Simulation summary

At the DFT-PBE level, As substituting for Te (site 2 of 5) in a sheet of Mo4S3Te5 (20% As) shows a DOS near E$_{F}$ (about ±0.4 eV) of 0.441 states/eV per atom.
According to DFT-r2SCAN, ε-Au$_{3}$In has a DOS near E$_{F}$ (about ±0.4 eV) of 0.291 states/eV per atom.
At the DFT-PBEsol level, substitutional yttrium on the calcium site (YCa) in CaB$_{3}$C$_{3}$ (space group R3m, #160) (1 in 4) shows a DOS near E$_{F}$ (about ±0.4 eV) of 0.281 states/eV per atom.
At the rev-vdW-DF2 level, substitutional selenium on the bromine site (SeBr) in a sheet of ordered YCI$_{0.5}$Br$_{0.5}$ (1 in 4) shows a DOS near E$_{F}$ (about ±0.4 eV) of 0.235 states/eV per atom.
At the DFT-PBE level, substitutional rhodium on the silver site (RhAg) in Heusler LiAg$_{2}$Sn (1 in 16) shows a DOS near E$_{F}$ (about ±0.4 eV) of 0.277 states/eV per atom.
At the LAK level, Sn$_{2}$Ge$_{3}$Si$_{7}$ (space group P3m1, #156) (remark: doubtful) shows a DOS near E$_{F}$ (about ±0.4 eV) of 0.047 states/eV per atom.
According to DFT-PBEsol, a neutral antimony monovacancy (VSb) (site 2 of 2) in In$_{2}$Ga$_{4}$P$_{3}$Sb$_{3}$ (space group Pmm2, #25) (24-atom cell) has a DOS near E$_{F}$ (about ±0.4 eV) of 0.194 states/eV per atom.
At the DFT-r2SCAN level, Hf$_{2}$Ti$_{2}$NbC$_{4}$N (space group Imm2, #44) shows a DOS near E$_{F}$ (about ±0.4 eV) of 0.234 states/eV per atom and an energy of mixing ΔE$_{mix}$ (reference states: Hf$_{2}$Ti$_{2}$NbN$_{5}$ and Hf$_{2}$Ti$_{2}$NbC$_{5}$, both in space group Imm2) of -42.69 meV/atom.